Q: What does PBEsol give for yttrium scandium indium nitride (YSc4InN6) (#8) (remark: doubtful)?
A: The average electron effective mass is 0.40 m0.

Task: estimate the PBE result for lanthanum palladium silicide (LaPd2Si) (#166).
Answer: N(E) within ~0.2 eV of EF 0.562 states/eV per atom and Fermi-surface average of vF 5.618 10⁵ m/s